Simulation summary

MACE-MPA-0 (machine-learned potential) predicts that Hg6Zn3TeS5Se3 in P1, No. 1 (near configuration) has an interaction energy of the pair (negative for attraction) of -0.174 eV.